[DFT-HSE06] SrMgAg2Zn2 (space group P-3m1), (11-20) surface, 9.0 Å film: work function = 3.54 eV
[r2SCAN+D3(BJ)] GeSiCSn (010) surface (space group Pmm2, no. 25), thickness t = 13.2 Å: work function = 4.26 eV
[DFT-r2SCAN] Ni₃Au₂CuSn₆ (101̄0) surface (space group P3̄1m, no. 162), thickness t = 6.1 Å: work function = 4.39 eV
[HISS] AgSnSb (110) surface (space group F4̄3m, no. 216), thickness t = 4.8 Å: work function = 4.71 eV